ScTiIr, slab cut parallel to the (001) plane, ~8 Å thick, indexed on the ordered crystal's axes by HSEsol -> workfunction 3.2 eV
Cd2GeSe4 (I-4), neutral Cd interstitial, 35-atom cell by r²SCAN -> maximum displacement of a host atom from its unrelaxed position 0.363 Å